First-principles data

Ag grain-boundary diffusion in fcc Au along the Σ5 (310)[001] symmetric tilt boundary was studied in GGA-PBEsol (remark: the same calculation in r2SCAN missed its lab check), where its segregation energy referenced to the solute's lowest-energy site in bulk Au (negative values favor segregation) equals -0.02 eV.